| Formula | Symmetry | Theory | Result |
|---|---|---|---|
| chromium oxide trifluoride (CrOF3) | P4_1, tetragonal | r2SCAN+U | gap slope with pressure -4.8 meV/GPa; theoretical gap slope with log volume 0.18 eV; theoretical least direct gap slope with log volume 0.48 eV; log moment slope with log volume -0.15; hydrostatic bulk modulus 36.7 GPa |
| Mn3GaC2 | P63/mmc | r2SCAN | states at the Fermi level 0.19 per eV per atom |
| ThCo9Si2 | I4_1/amd, tetragonal | r2SCAN | electrons per atom (filled shells, Si 3p) 3.2; band centre from the Fermi level (filled shells, Si 3p) -4.75 eV |
| BaPd(PO4)2 | C2/m | r2SCAN shifted to the HSE06 gap | onset of direct absorption at 1 per μm 3.09 eV; theoretical onset above band gap 0.49 eV; onset of direct absorption at 10 per μm 3.68 eV; direct absorption at 589 nm 0.00 per μm; efficiency of an ideal solar cell 0.5 μm thick by direct absorption 3.1 % |
| RbLiCe2Se4 | Cmcm, orthorhombic | r2SCAN+rVV10 | electrons per atom (filled shells, Rb 4p) 6.0; band centre from the valence band top (filled shells, Rb 4p) -11.26 eV; electrons per atom (filled shells, Ce 5d) 1.7; electrons per atom (filled shells, Ce 4f) 1.2; band centre from the valence band top (filled shells, Ce 4f) -0.24 eV; electrons per atom (filled shells, Se 4p) 4.8 |
| LaAuZn2Ge | I4mm, tetragonal | r2SCAN | reflectance (450 nm) 52 %; reflectance (550 nm) 55 %; reflectance (633 nm) 56 %; reflectance (650 nm) 56 % |
| PbZnSn2Cl8 | P-1, triclinic | r2SCAN+rVV10 | energy above hull 67 meV/atom; cohesive energy 3.12 eV/atom; density 4.29 g/cm³; formation energy with spin-orbit coupling -1.232 eV/atom |
| BaPd5Au7 | Imm2, orthorhombic | r2SCAN | theoretical band gap with spin-orbit coupling 0.00 eV |